Computed values

We ran HSE06 on Si on C's site next to vanadium (V, which isn't a vacancy) on Si's site in 4H-SiC [P63mc] (4H polytype, charge -1, spin 1, on the quasi-cubic site of C and the quasi-cubic site of Si, about C3v symmetry, nucleus: Si with 3 Si at 2.17 to 2.18 Å and 1 V at 2.28 Å, part of the defect, 2.28 Å from the atom with the most spin) and found that its net spin on the atom (in its Voronoi cell) is 0.001 electrons, its net s spin on the atom (in its PAW sphere) is -0.009 electrons, its net p spin on the atom (in its PAW sphere) is -0.016 electrons and its net d spin on the atom (in its PAW sphere) is 0.012 electrons.
We ran PBEsol on HSE06 geometries on a defect pair of hydrogen at an interstitial site and titanium at the hafnium position (H_i–Ti_Hf) in polar orthorhombic hafnium dioxide [Pca21] (charge 0, spin 1/2, about C1 symmetry, nucleus: Ti with 7 O at 2.08 to 2.34 Å and 1 H at 2.30 Å, part of the defect and with the most spin) (remark: the electron may be partly the host's own) and found that its net spin on the atom (in its Voronoi cell) is 0.849 electrons.